Simulation summary

clean (0001) surface of cobalt, Cl atom (in Cl3MoO; bonded to Mo, and to Co of the surface; one of 2 alike) of the adsorbed product of the step MoOCl4 → MoOCl3* + Cl*, surface coverage 1.19 nm⁻²; r2SCAN ΔSCF on r2SCAN+rVV10 geometries (remark: not checked against measurements; the product may have lower forms); Cl 2p3/2 BE shift (after adding the work function of the surface without adsorbates, reference: Cl attached to Mo in MoOCl4 vapor) -2.32 eV; Cl 2p3/2 binding-energy shift excluding final-state relaxation, relative to Cl bound to Mo in gaseous MoOCl4 and aligned to the vacuum level by adding the adsorbate-free work function -0.10 eV; final-state contribution to the Cl 2p3/2 core-level shift relative to Cl bonded to Mo in gas-phase MoOCl4, with the work function of the adsorbate-free surface added -2.22 eV